DFT results

D022 NbAl3 (I4/mmm) was studied in OFR2, where its density of states within about 0.4 eV of the Fermi energy equals 0.168 states/eV per atom. Si-site Ni (NiSi) in Ca2Ir3Si (#166) (on 1 of 4 sublattice sites) was studied in r²SCAN, where its density of states within about 0.4 eV of the Fermi energy equals 0.622 states/eV per atom. Within BEEF-vdW, La2PtGe3 (#25) is found to have a density of states within about 0.4 eV of the Fermi energy of 0.489 states/eV per atom. Within r2SCAN+SOC, the neutral Se vacancy (VSe) (next to 3 Hf) in a sheet of Hf2TaSe6 (27-atom simulation cell) (remark: doubtful) is found to have a density of states within about 0.4 eV of the Fermi energy of 0.367 states/eV per atom. PdNi5Se8 (#119) was studied in SCAN, where its density of states within about 0.4 eV of the Fermi energy equals 0.560 states/eV per atom. Within PBEsol, a neutral Pd-on-Bi antisite (4-fold site) in Sr2Pd4GeBi3 (P-4m2) (30-atom cell) is found to have a density of states within about 0.4 eV of the Fermi energy of 0.524 states/eV per atom. Al-site Pb (PbAl) in Au6CuAl2 (#69) (on 1 of 6 sublattice sites) was studied in HISS, where its density of states within about 0.4 eV of the Fermi energy equals 0.246 states/eV per atom. Within EV93, the neutral Ag vacancy (VAg) (next to 8 Ag, 3 Mg and 1 Y) in MgYAg6 (#12) (32-atom simulation cell) is found to have a density of states within about 0.4 eV of the Fermi energy of 0.411 states/eV per atom. The neutral Ag vacancy (VAg) (site 4 of 5) in Ag12Zn3Ga (#123) (32-atom simulation cell) was studied in r2SCAN+SOC, where its density of states within about 0.4 eV of the Fermi energy equals 0.271 states/eV per atom. Sb substituting for Sn (site 2 of 4) in Sn4SiGe5 (Cm) (1 in 12) was studied in PBEsol, where its density of states within about 0.4 eV of the Fermi energy equals 0.184 states/eV per atom. Li substituting for Au (12-fold site) in Au4AgCu2 (Pbam) (1 in 16) was studied in vdW-DF-cx, where its density of states within about 0.4 eV of the Fermi energy equals 0.288 states/eV per atom. Ga-site W (WGa) in L12 Fe3Ga (#221) (on 1 of 8 sublattice sites) was studied in MS-PBEl, where its density of states within about 0.4 eV of the Fermi energy equals 0.562 states/eV per atom, its spin polarisation of the electronic states near the Fermi level equals -42.34 %, its total spin moment per cell equals 54.16 Bohr magnetons and its maximum local spin moment equals 2.381 Bohr magnetons.